Calculated properties

| compound | space group | system | theory | remark | surface energy [J/m²] |
|---|---|---|---|---|---|
| SnO₂(001) surface | Pnma | 11.3 Å thick film | r2SCAN+D3(BJ) | - | 0.98 |
| Cs₂SrPb₂Se₄(100) surface | C2/m | 8.3 Å thick film | r2SCAN | - | 0.14 |
| TiNbPdZn | P4mm | (110) surface, 4.0 Å film | r2SCAN+D3(BJ) | - | 2.20 |
| Sr₅Ga₂(001) surface | C2/c | 8.1 Å thick film | PBEsol | - | 0.57 |
| Cs₃Rb₂CuSb₂(101̄0) surface | R3̄m | 9.0 Å thick film | HISS | doubtful: it includes the strain energy of another functional's geometry | 0.29 |
| Ca₃In₃Sn₂(110) surface | Cmcm | 8.7 Å thick film | BEEF-vdW | doubtful: it includes the strain energy of another functional's geometry | 0.64 |
| Mn₃Pt₂Ni₅(110) surface | Pmmm | 6.3 Å thick film | PBEsol | - | 2.08 |
| antifluorite Mg₂Si(311) surface | - | 5.7 Å thick film | LDA | doubtful: it includes the strain energy of another functional's geometry | 1.29 |
| Pt2B | Fddd | (010) surface, 4.3 Å film | HSE06 | doubtful: it includes the strain energy of another functional's geometry | 1.65 |
| SrPtAl₂(112̄0) surface | R3̄m | 10.8 Å thick film | SOGGA | doubtful: it includes the strain energy of another functional's geometry | 1.31 |
| Cd₂ZnS₂Te(010) surface | Cm | 8.3 Å thick film | PET-OMat-S (machine-learned potential) | - | 0.22 |
| Ag₃PSe₄(100) surface | Pmn2₁ | 15.7 Å thick film | HSE12 | doubtful: it includes the strain energy of another functional's geometry | 0.18 |
| Ni₃C(112̄0) surface | P6₃22 | 6.8 Å thick film | PET-OMat-S (machine-learned potential) | - | 2.26 |
| Zr₂NbPd(110) surface | P4/mmm | 4.7 Å thick film | HISS | doubtful: it includes the strain energy of another functional's geometry | 1.80 |
| Ag₂CdSiSSe₃(010) surface | Cm | 8.2 Å thick film | r2SCAN+D3(BJ)-ATM | - | 0.51 |
| Sn₂GeSe₃(112̄0) surface | P3m1 | 8.2 Å thick film | HSE06 | - | 0.14 |
| AuInSb(110) surface | F4̄3m | 4.7 Å thick film | r2SCAN | - | 0.40 |
| Ag₄CuIn(110) surface | P4/mmm | 4.2 Å thick film | MACE-MPA-0 (machine-learned potential) | - | 0.71 |
| VNbO4 | C2/m | (001) surface, 18.7 Å film | AM05 | doubtful: it includes the strain energy of another functional's geometry | 0.77 |
| FePdP(100) surface | P4/nmm | 7.2 Å thick film | SevenNet-l3i5 (machine-learned potential) | - | 1.54 |
| ScSnTe(001) surface | P4/nmm | 8.8 Å thick film | HSE06 | doubtful: it includes the strain energy of another functional's geometry | 0.42 |
| CaY₃(112̄0) surface | P6̄m2 | 3.6 Å thick film | HISS | doubtful: it includes the strain energy of another functional's geometry | 0.90 |
| Ga₇Al₃(100) surface | C2/m | 22.2 Å thick film | rev-vdW-DF2 | doubtful: it includes the strain energy of another functional's geometry | 0.78 |
| TaCo3 | P63/mmc | (0001) surface, 4.1 Å film | EAM (force field) | - | 2.03 |
| Ba₃AlN₃(0001) surface | P6₃/m | 11.1 Å thick film | PET-OMat-S (machine-learned potential) | - | 0.35 |
| MgLa₂SiO₆(100) surface | I4/m | 10.7 Å thick film | r2SCAN | - | 1.30 |
| Pd₃Al(101) surface | I4/mcm | 4.4 Å thick film | r2SCAN+SOC | doubtful: it includes the strain energy of another functional's geometry | 1.55 |
| Sr2CuSi | R3m | (11-20) surface, 8.3 Å film | r2SCAN+SOC | doubtful: it includes the strain energy of another functional's geometry | 0.71 |
| CaZr₄Zn₅(101) surface | P4/mmm | 6.6 Å thick film | HSE06 | doubtful: it includes the strain energy of another functional's geometry | 1.68 |
| Sr₂Ag₂In(010) surface | C2/c | 9.1 Å thick film | r2SCAN | doubtful: it includes the strain energy of another functional's geometry | 0.75 |
| Ni₅Ga₂Si(100) surface | I4/mmm | 7.3 Å thick film | PBEsol | - | 1.81 |
| GaSiO₃(112̄0) surface | P3̄1m | 7.0 Å thick film | PET-OMAD-S (machine-learned potential) | - | 1.18 |